Crystal & Case & Functional & Remark & C 1s core ionization energy (relative to the vacuum level of the surface with no adsorbate, calibrated using one experimental peak) [eV] \\
\hline
hydroxylated α-Al2O3(0001) slab carrying 15.3 bridging OH groups per square nanometer of surface & C atom (in C7H11NZr; bonded to 3 H and N; one of 2 alike) of the adsorbed product of the step O-H* + O-Zr(C5H5)(NMe2)2* → (O)2Zr(C5H5)(NMe2)* + HNMe2 (earlier: ZrCp(NMe2)3 binds at O-H and loses NMe2 as HNMe2), coverage 0.73 per nm² & r2SCAN ΔSCF on r2SCAN+rVV10 geometries & its lab check passed, but had no case like this; the product may have lower forms & 289.46 \\